CaZrNP [R3m] / PBE / near-Fermi-level density of states (DOS, window half-width ≈ 0.2 eV): 0.160 states/eV per atom / average electron speed at the Fermi level: 5.262 10⁵ m/s
WTi3Si3Ge [Pm], -1.2% biaxial strain in the (001) plane / RPBE+SOC / near-Fermi-level density of states (DOS, window half-width ≈ 0.2 eV): 0.485 states/eV per atom
TiVO4 [I-4m2] / PBEsol / near-Fermi-level density of states (DOS, window half-width ≈ 0.2 eV): 0.515 states/eV per atom / near-E$_F$ spin polarization: 88.85 % / largest on-site spin moment: 0.720 Bohr magnetons
WTaSe$_4$ [Cmmm] / WC / near-Fermi-level density of states (DOS, window half-width ≈ 0.2 eV): 0.661 states/eV per atom
half-Heusler CuMgSb, +0.75% equibiaxial strain in (001) / PBEsol / near-Fermi-level density of states (DOS, window half-width ≈ 0.2 eV): 0.147 states/eV per atom / strain energy per atom: 0.839 meV per atom / mean biaxial stress (tension positive): 0.947 GPa
Cu$_5$Ag$_2$Mn$_3$ [P4/mmm] / rSCAN / near-Fermi-level density of states (DOS, window half-width ≈ 0.2 eV): 0.411 states/eV per atom / near-E$_F$ spin polarization: -25.81 % / largest on-site spin moment: 3.794 Bohr magnetons
Pb$_2$GaHg$_2$Pt [R$\bar{3}$m] / PBEsol / near-Fermi-level density of states (DOS, window half-width ≈ 0.2 eV): 0.381 states/eV per atom
PtZn [Pm$\bar{3}$m] / WC / near-Fermi-level density of states (DOS, window half-width ≈ 0.2 eV): 0.460 states/eV per atom
Sn$_2$AuPd$_3$ [P$\bar{3}$m1], under uniaxial strain of +2% in the [1$\bar{1}$00] direction, other dimensions fixed / PW91 / near-Fermi-level density of states (DOS, window half-width ≈ 0.2 eV): 0.331 states/eV per atom / strain energy per atom: 3.370 meV per atom / uniaxial stress σ (positive in tension): 3.018 GPa
tantalum phosphide [P$\bar{6}$m2] / PBE / near-Fermi-level density of states (DOS, window half-width ≈ 0.2 eV): 0.151 states/eV per atom / average electron speed at the Fermi level: 4.134 10⁵ m/s
ScSbGe$_2$Te$_2$ [P4mm] / PBEsol / near-Fermi-level density of states (DOS, window half-width ≈ 0.2 eV): 0.478 states/eV per atom
Ge2SiC [P-4m2], -1% biaxial strain in the (001) plane / PBE / near-Fermi-level density of states (DOS, window half-width ≈ 0.2 eV): 0.071 states/eV per atom / strain energy per atom: 2.175 meV per atom / mean biaxial stress (tension positive): -2.014 GPa
ZnPbTe$_2$ [R$\bar{3}$m], at a pressure of 1 GPa / r²SCAN / near-Fermi-level density of states (DOS, window half-width ≈ 0.2 eV): 0.119 states/eV per atom
PdPtSn2 [Pmn21] / rSCAN / near-Fermi-level density of states (DOS, window half-width ≈ 0.2 eV): 0.232 states/eV per atom
Mo$_3$WSeTe$_7$, two-dimensional structure / PBE+D3(BJ) / near-Fermi-level density of states (DOS, window half-width ≈ 0.2 eV): 0.281 states/eV per atom
TaHfSe$_2$Te$_2$, two-dimensional structure, +4% uniaxial strain along the shortest lattice vector / r²SCAN / near-Fermi-level density of states (DOS, window half-width ≈ 0.2 eV): 0.450 states/eV per atom
TiTaSi4 [F222], -2.4% uniaxial strain along [100], other dimensions held / PBE / near-Fermi-level density of states (DOS, window half-width ≈ 0.2 eV): 0.275 states/eV per atom / strain energy per atom: 10.27 meV per atom / uniaxial stress σ (positive in tension): -9.488 GPa
NiIrGe [P6$_3$/mmc] / PBE / near-Fermi-level density of states (DOS, window half-width ≈ 0.2 eV): 0.512 states/eV per atom
A15 AuNb$_3$ / PBEsol / near-Fermi-level density of states (DOS, window half-width ≈ 0.2 eV): 1.403 states/eV per atom
NiPtCo$_2$Fe$_4$ [Amm2], -1.2% axial strain in the [100] direction / PBE / near-Fermi-level density of states (DOS, window half-width ≈ 0.2 eV): 0.769 states/eV per atom / near-E$_F$ spin polarization: -60.12 % / largest on-site spin moment: 2.786 Bohr magnetons
Ti2TaVC4 [C2/m], -3% biaxial strain in the (001) plane / PW91 / near-Fermi-level density of states (DOS, window half-width ≈ 0.2 eV): 0.353 states/eV per atom
Ga$_2$NP [P$\bar{6}$m2] / PBE+D3(BJ) (remark: doubtful) / near-Fermi-level density of states (DOS, window half-width ≈ 0.2 eV): 0.064 states/eV per atom
Sr2TiNbO6 [P4/mmm] / r²SCAN / near-Fermi-level density of states (DOS, window half-width ≈ 0.2 eV): 0.214 states/eV per atom
L12 trinickel silicide, constrained to the Ni$_3$Ge lattice / PBEsol (remark: doubtful) / near-Fermi-level density of states (DOS, window half-width ≈ 0.2 eV): 0.484 states/eV per atom